compound, symmetry, case, functional, remark, phonon mean free path at 50% cumulative thermal conductivity [nm]
ZnInGaO4, R3m, "As on Ga's site, ordered model, charge +2, no free-carrier scattering, 1e20 defects/cm³, 300 K, relaxation-time approximation", PBEsol (partly with r2SCAN force constants) + T-matrix and Boltzmann transport, "the same calculation in r2SCAN missed its lab check on dopants that give free carriers; the defect's scattering is probably a little low; the real, disordered material conducts heat much less well", 200